First-principles data

## LaNi$_2$Al$_2$ in P4/nmm, No. 129
DFT (r2SCAN) results
interband ε2 (0.5 eV): 98
interband ε2 (0.75 eV): 55
interband ε2 (1 eV): 33
interband ε2 (1.25 eV): 22
interband ε2 (1.5 eV): 18
interband ε2 (2 eV): 16

## TaVFe2Sb2 in Pm
r²SCAN shifted to the HSE06 gap results
calculated onset above band gap: 0.35 eV
onset of direct absorption at 10 per μm: 0.96 eV
direct absorption at 589 nm: 38 per μm
efficiency of an ideal solar cell 0.5 μm thick by direct absorption: 5.3 %

## Y$_5$Pd$_2$Zn in I4/mcm, No. 140
DFT (r2SCAN) results
bulk modulus: 62 GPa

## Na3Sr2EuSb2As in Amm2
hybrid DFT (HSE06) results
calculated least direct gap: 1.46 eV

## HfVN in P4/nmm
DFT (r2SCAN) results
formation energy: -1.37 eV per atom

## Ni$_9$Pt$_2$Sb in P4/mmm, No. 123, 121Sb Mössbauer spectrum
DFT (r2SCAN) results
isomer shift against InSb (Sb): 3.22 mm/s
quadrupole coupling (Sb): 0.05 mm/s

## sodium aluminum dioxide (NaAlO$_2$) in Pna2$_1$, No. 33
DFT (r2SCAN) results
field gradient Vzz (Na): -0.89 ×10²¹ V/m²
field gradient's asymmetry (Na): 0.52
quadrupole coupling size (Na): 2.24 MHz
highest NQR line (Na): 1.17 MHz
field gradient Vzz (Al): 0.21 ×10²¹ V/m²
field gradient's asymmetry (Al): 0.84

## YAg$_3$Al$_2$ in Cmmm, No. 65
DFT (r2SCAN) results
interband ε2 (0.5 eV): 62
interband ε2 (0.75 eV): 33
interband ε2 (1 eV): 15
interband ε2 (1.25 eV): 11
interband ε2 (1.5 eV): 11
interband ε2 (2 eV): 12

## Y$_5$Co$_2$Bi in I4/mcm, No. 140
DFT (r2SCAN) results
electrons per atom (filled shells, Y 4d): 2.1
band centre from the Fermi level (filled shells, Y 4d): -1.61 eV
electrons per atom (filled shells, Co 3d): 7.8
band centre from the Fermi level (filled shells, Co 3d): -1.76 eV
electrons per atom (filled shells, Bi 6s): 1.6
band centre from the Fermi level (filled shells, Bi 6s): -11.35 eV

## Ag(C6H6N4)(PF6) in P-1
hybrid DFT (HSE06) results
calculated band gap: 4.59 eV

## KTlZrTe$_3$ in P2$_1$/m, No. 11
r²SCAN+rVV10 results
volume: 33.8 Å³ per atom

## RbTl$_2$SnBr$_5$ in Cmcm, No. 63
r²SCAN+rVV10 results
mean Bader charge (Rb): 0.85 e
mean Bader charge (Tl): 0.68 e
mean Bader charge (Sn): 1.16 e
mean Bader charge (Br): -0.67 e

## BaAcAgS3 in Cmcm
r²SCAN+rVV10 results
distance to the next valence band: 0.00 eV

## VCr$_3$ in Cmcm, No. 63
DFT (r2SCAN) results
site moments (V): -1.35 μB

## C$_6$H$_{20}$Cl$_4$N$_4$ in C2/m, No. 12
r²SCAN+rVV10 shifted to the HSE06 gap results
refractive index at long wavelengths: 1.69
electronic permittivity: 2.86
refractive index at 589 nm: 1.71
birefringence at long wavelengths: 0.106
birefringence at 589 nm: 0.118
Abbe number: 45

## BaPd$_4$B in P6/mmm, No. 191
DFT (r2SCAN) results
shear modulus: 45.9 GPa
Young's modulus: 122 GPa
Poisson ratio: 0.33
density: 9.17 g/cm³
hydrostatic bulk modulus: 116 GPa
universal anisotropy index: 0.19

## Y$_4$Co$_2$Ga$_5$ in P2/m, No. 10
DFT (r2SCAN) results
nearest neighbours (Co–Co): 2.35 Å
nearest neighbours (Co–Ga): 2.66 Å
nearest neighbours (Ga–Ga): 2.69 Å
nearest neighbours (Y–Co): 2.83 Å

## LiTl$_2$VCl$_5$ in Cmc2$_1$, No. 36
r²SCAN+U+rVV10 shifted to the HSE06 gap results
refractive index at 589 nm (along a): 2.03
refractive index at 589 nm (along b): 2.00
refractive index at 589 nm (along c): 1.99

## CeSc(BO3)2 in R-3
r²SCAN+U results
field gradient Vzz (Sc): -1.42 ×10²¹ V/m²
field gradient's asymmetry (Sc): 0.00
quadrupole coupling size (Sc): 7.58 MHz
highest NQR line (Sc): 1.62 MHz
field gradient Vzz (B): 2.72 ×10²¹ V/m²
field gradient's asymmetry (B): 0.00

## HfCo$_4$Ge$_2$ in P4$_2$/mnm, No. 136
DFT (r2SCAN) results
states at Fermi level with spin-orbit coupling: 0.58 per eV per atom

## Sc$_2$V$_2$O$_7$ in P-1, No. 2
r²SCAN+U results
bulk modulus: 152 GPa

## Cr2MnGa in Imm2
hybrid DFT (HSE06) results
calculated band gap: 0.00 eV

## NiInGa$_2$ in Cmcm, No. 63
DFT (r2SCAN) results
permittivity at 633 nm (ε1): -10
permittivity at 633 nm (ε2): 35

## NbWB$_2$ in Amm2, No. 38
DFT (r2SCAN) results
reflectance (450 nm): 48 %
reflectance (550 nm): 51 %
reflectance (633 nm): 54 %
reflectance (650 nm): 55 %